DFT results

Task: estimate the the Bethe-Salpeter equation (on r2SCAN's bands, from HSE06's gap) result for 3R-CuAlO2 (gap: HSE06).
Answer: E_opt (lowest bright exciton, band gap from HSE06) 3.47 eV

Task: estimate the r2SCAN meta-GGA result for CdGa2I2Br6 [P-3, no. 147].
Answer: electron density-of-states effective mass 0.35 m0, smallest principal value of the conduction-band effective mass tensor 0.31 m0, effective electron mass mn* in the direction of largest mass 0.39 m0, energy separation to the next conduction band at the CBM 1.21 eV, DOS effective mass md* for holes 4.89 m0 and lowest hole effective mass in any crystal direction 1.80 m0

Task: estimate the r2SCAN+rVV10 result for the mercury indium sulfide HgIn2S2 [P-6m2, no. 187].
Answer: magnetic moment 0.00 Bohr magnetons per atom

Q: What does r2SCAN+rVV10 give for CuSe2Cl [P21/c, no. 14]?
A: The highest hole effective mass in any crystal direction is 14.88 m0, the energy separation between the highest and second-highest valence bands at the VBM k-point is 0.07 eV, the smallest vertical gap to the next band up among states near the conduction band edge is 0.23 eV and the smallest separation ΔE_min to the next band for near-edge hole states is 0.00 eV.